First-principles data

Calculations on a neutral F interstitial in CsCrTe2 (space group R3m) (28-atom cell) with MS-B86bl yield a total spin magnetic moment of the cell of 20.01 μ_B and a maximum spin magnetic moment on a single atom of 3.300 μ_B.
Calculations on Ge substituting for Nb in Nb2O5 (space group P-1) (1 in 8) with r2SCAN+D3(BJ) yield a total spin magnetic moment of the cell of 1 μ_B and a maximum spin magnetic moment on a single atom of 0.793 μ_B.
Calculations on the P_{O} defect in 2H-copper aluminum dioxide (space group P63/mmc) (substitution level 1/16) with r2SCAN yield a total spin magnetic moment of the cell of 1.002 μ_B and a maximum spin magnetic moment on a single atom of 0.282 μ_B.
With PBEsol, we obtain for the Pt_{Be} defect in zincblende beryllium telluride (substitution level 1/16) (remark: doubtful: the moment doesn't fit the electron count, so bands are partly filled on this k-mesh) a total spin magnetic moment of the cell of 0.889 μ_B and a maximum spin magnetic moment on a single atom of 0.276 μ_B.